Task: estimate the DFT (r2SCAN) result for AgSr5O6 (C2/m).
Answer: K/μ 2.16, compressional wave velocity 5.20 km/s, shear sound velocity 2.78 km/s, vm 3.11 km/s, T_Debye 363 K and minimum lattice thermal conductivity 0.92 W/m·K

Q: What does DFT (r2SCAN) give for FeLaGe2 (P-1) (remark: metallic, and in good metals electrons carry most of the heat)?
A: The K/μ is 1.99, the compressional wave velocity is 4.51 km/s, the shear sound velocity is 2.47 km/s, the vm is 2.76 km/s, the T_Debye is 301 K and the minimum lattice thermal conductivity is 0.71 W/m·K.

Task: estimate the DFT (r2SCAN) result for Sr2Mg3Ga2 (C2/m) (remark: metallic, and in good metals electrons carry most of the heat).
Answer: K/μ 1.53, compressional wave velocity 4.32 km/s, shear sound velocity 2.55 km/s, vm 2.83 km/s, T_Debye 279 K and minimum lattice thermal conductivity 0.58 W/m·K

Q: What does r²SCAN+U+rVV10 give for FeMn3O8 (R-3m)?
A: The K/μ is 1.59, the compressional wave velocity is 5.62 km/s, the shear sound velocity is 3.28 km/s, the vm is 3.64 km/s, the T_Debye is 497 K and the minimum lattice thermal conductivity is 1.4 W/m·K.

Q: What does DFT (r2SCAN) give for Ga5IrY3 (P-62m) (remark: metallic, and in good metals electrons carry most of the heat)?
A: The K/μ is 1.47, the compressional wave velocity is 4.91 km/s, the shear sound velocity is 2.93 km/s, the vm is 3.24 km/s, the T_Debye is 357 K and the minimum lattice thermal conductivity is 0.82 W/m·K.

Q: What does DFT (r2SCAN) give for Zn2Ge3O8 (P4332)?
A: The K/μ is 2.46, the compressional wave velocity is 6.63 km/s, the shear sound velocity is 3.40 km/s, the vm is 3.81 km/s, the T_Debye is 516 K and the minimum lattice thermal conductivity is 1.5 W/m·K.

Q: What does DFT (r2SCAN) give for CaSO3 (Ama2)?
A: The K/μ is 2.50, the compressional wave velocity is 6.06 km/s, the shear sound velocity is 3.10 km/s, the vm is 3.47 km/s, the T_Debye is 429 K and the minimum lattice thermal conductivity is 1.2 W/m·K.

Q: What does DFT (r2SCAN) give for Ga2CaGe2 (P-3m1) (remark: metallic, and in good metals electrons carry most of the heat)?
A: The K/μ is 4.01, the compressional wave velocity is 3.93 km/s, the shear sound velocity is 1.70 km/s, the vm is 1.92 km/s, the T_Debye is 205 K and the minimum lattice thermal conductivity is 0.53 W/m·K.

Task: estimate the DFT (r2SCAN) result for Ba3Sr2In4 (P-3m1) (remark: metallic, and in good metals electrons carry most of the heat).
Answer: K/μ 1.53, compressional wave velocity 2.77 km/s, shear sound velocity 1.63 km/s, vm 1.81 km/s, T_Debye 160 K and minimum lattice thermal conductivity 0.30 W/m·K

Task: estimate the r²SCAN+U result for ScV(PO4)2 (C2/m).
Answer: K/μ 1.65, compressional wave velocity 7.53 km/s, shear sound velocity 4.36 km/s, vm 4.84 km/s, T_Debye 643 K and minimum lattice thermal conductivity 1.8 W/m·K

Q: What does r²SCAN+U give for Fe4O5F3 (P1)?
A: The K/μ is 2.19, the compressional wave velocity is 7.08 km/s, the shear sound velocity is 3.77 km/s, the vm is 4.21 km/s, the T_Debye is 568 K and the minimum lattice thermal conductivity is 1.7 W/m·K.

Q: What does DFT (r2SCAN) give for NiCr4V5 (P4/mmm) (remark: metallic, and in good metals electrons carry most of the heat)?
A: The K/μ is 2.22, the compressional wave velocity is 5.80 km/s, the shear sound velocity is 3.08 km/s, the vm is 3.44 km/s, the T_Debye is 440 K and the minimum lattice thermal conductivity is 1.2 W/m·K.

Task: estimate the r²SCAN+U result for MgFeF6 (P-1).
Answer: K/μ 0.96, compressional wave velocity 4.52 km/s, shear sound velocity 2.99 km/s, vm 3.27 km/s, T_Debye 425 K and minimum lattice thermal conductivity 1.1 W/m·K

Q: What does DFT (r2SCAN) give for Zn2Ag3Mg (P4/mmm) (remark: metallic, and in good metals electrons carry most of the heat)?
A: The K/μ is 2.93, the compressional wave velocity is 4.04 km/s, the shear sound velocity is 1.95 km/s, the vm is 2.20 km/s, the T_Debye is 258 K and the minimum lattice thermal conductivity is 0.69 W/m·K.

Q: What does DFT (r2SCAN) give for AuPdTiMg (F-43m) (remark: metallic, and in good metals electrons carry most of the heat)?
A: The K/μ is 3.18, the compressional wave velocity is 4.47 km/s, the shear sound velocity is 2.10 km/s, the vm is 2.37 km/s, the T_Debye is 278 K and the minimum lattice thermal conductivity is 0.75 W/m·K.

Task: estimate the DFT (r2SCAN) result for ordered LaMg0.5Zn1.5 (P-3m1) (remark: metallic, and in good metals electrons carry most of the heat).
Answer: K/μ 2.11, compressional wave velocity 3.76 km/s, shear sound velocity 2.02 km/s, vm 2.26 km/s, T_Debye 234 K and minimum lattice thermal conductivity 0.53 W/m·K

Task: estimate the r²SCAN+rVV10 result for C5H8O5Zn (P21/c).
Answer: K/μ 2.06, compressional wave velocity 4.48 km/s, shear sound velocity 2.43 km/s, vm 2.71 km/s, T_Debye 392 K and minimum lattice thermal conductivity 1.2 W/m·K

Q: What does DFT (r2SCAN) give for Pt6Pd5Nb (Immm) (remark: metallic, and in good metals electrons carry most of the heat)?
A: The K/μ is 3.13, the compressional wave velocity is 4.50 km/s, the shear sound velocity is 2.13 km/s, the vm is 2.40 km/s, the T_Debye is 288 K and the minimum lattice thermal conductivity is 0.79 W/m·K.

Task: estimate the r²SCAN+rVV10 result for BSF (P21/m).
Answer: K/μ 1.84, compressional wave velocity 4.08 km/s, shear sound velocity 2.29 km/s, vm 2.55 km/s, T_Debye 309 K and minimum lattice thermal conductivity 0.80 W/m·K

Task: estimate the DFT (r2SCAN) result for Sc4AgZnAl2 (R-3m) (remark: metallic, and in good metals electrons carry most of the heat).
Answer: K/μ 1.76, compressional wave velocity 5.79 km/s, shear sound velocity 3.29 km/s, vm 3.66 km/s, T_Debye 405 K and minimum lattice thermal conductivity 0.95 W/m·K

Task: estimate the DFT (r2SCAN) result for Mg2SrF6 (P-31m).
Answer: K/μ 2.20, compressional wave velocity 5.91 km/s, shear sound velocity 3.14 km/s, vm 3.51 km/s, T_Debye 438 K and minimum lattice thermal conductivity 1.2 W/m·K

Q: What does DFT (r2SCAN) give for LaYNiPd (Amm2) (remark: metallic, and in good metals electrons carry most of the heat)?
A: The K/μ is 3.20, the compressional wave velocity is 3.84 km/s, the shear sound velocity is 1.80 km/s, the vm is 2.03 km/s, the T_Debye is 213 K and the minimum lattice thermal conductivity is 0.52 W/m·K.

Task: estimate the DFT (r2SCAN) result for In3Pd4Y (P4/mmm) (remark: metallic, and in good metals electrons carry most of the heat).
Answer: K/μ 3.27, compressional wave velocity 4.19 km/s, shear sound velocity 1.95 km/s, vm 2.20 km/s, T_Debye 248 K and minimum lattice thermal conductivity 0.65 W/m·K

Q: What does DFT (r2SCAN) give for V3S5 (P1)?
A: The K/μ is 1.19, the compressional wave velocity is 5.73 km/s, the shear sound velocity is 3.61 km/s, the vm is 3.97 km/s, the T_Debye is 460 K and the minimum lattice thermal conductivity is 1.1 W/m·K.